Computed values

Compound  Symmetry  Case  Functional  Result
Nb2WSi2  P4/mbm  -  HISS+SOC  calculated bandgap energy 0.00 eV
spinel Mg2VO4  -  Nb_{V}, 1 in every 4 substituted  DFT-PBEsol  a-axis length 8.390 Å; ⟨dNN⟩ (dopant site, 4-fold coordination) 1.861 Å; relative change in volume per atom 2.270 %